Within PBEsol on HSE06 geometries, Hf on Si's site next to Si on N's site in β-Si3N4 (P63/m) (charge -2, spin 1/2, on the N site with 3 Si at a mean 1.74 Å, about C1 symmetry, nucleus: Si with 4 N at 1.70 to 1.75 Å, 5.11 Å from the atom with the most spin) (remark: the isotropic part lacks core polarization) is found to have an isotropic ²⁹Si hyperfine coupling a of -7.75 MHz and an axial ²⁹Si hyperfine coupling b (A∥ = a + 2b) of -1.11 MHz.

Within PBEsol on HSE06 geometries, Ge at the Si position adjacent to vanadium at the Si position in 4H-SiC (4H polytype, charge 0, spin 1/2, on the hexagonal site of Si and the quasi-cubic site of Si, about Cs symmetry, nucleus: Si with 4 C at 1.86 to 1.90 Å, 3.15 Å from the atom with the most spin, mean of 2 alike) (remark: the isotropic part lacks core polarization) is found to have an isotropic ²⁹Si hyperfine coupling a of -34.0 MHz and an axial ²⁹Si hyperfine coupling b (A∥ = a + 2b) of -1.73 MHz.

S at the O position adjacent to the F interstitial in α-quartz SiO2 (P3_221, trigonal) (charge 0, spin 1/2, about C1 symmetry, nucleus: Si with 3 O at 1.60 to 1.61 Å and 1 S at 2.09 Å, 2.09 Å from the atom with the most spin) was studied in PBEsol on HSE06 geometries (remark: the isotropic part lacks core polarization), where its isotropic ²⁹Si hyperfine coupling a equals 25.7 MHz and its axial ²⁹Si hyperfine coupling b (A∥ = a + 2b) equals -0.57 MHz.

S on a lattice site in Si (charge +1, spin 1/2, about Td symmetry, nucleus: Si with 4 Si at 2.34 to 2.37 Å, 2.34 Å from the atom with the most spin, mean of 12 alike) was studied in PBEsol on HSE06 geometries (remark: the isotropic part lacks core polarization), where its isotropic ²⁹Si hyperfine coupling a equals 3.79 MHz and its axial ²⁹Si hyperfine coupling b (A∥ = a + 2b) equals 0.09 MHz.

B at the Ge position adjacent to the F interstitial in zinc-blende SiGe (F-43m, cubic) (an ordered alloy, charge -1, spin 1/2, about Cs symmetry, nucleus: Si with 4 Ge at 2.38 to 2.40 Å, 5.54 Å from the atom with the most spin, mean of 2 alike) was studied in PBEsol on HSE06 geometries (remark: this charge is never the stable one; probably depends on the cell's size; the isotropic part lacks core polarization), where its isotropic ²⁹Si hyperfine coupling a equals -25.0 MHz and its axial ²⁹Si hyperfine coupling b (A∥ = a + 2b) equals -1.91 MHz.